Computed values

compound & space group & method & DOS near E$_F$ (about ±0.2 eV) [states/eV per atom] \\
\hline
tetragonal FeCu$_2$Sn$_4$ & I4/mmm & WC+SOC & 0.479 \\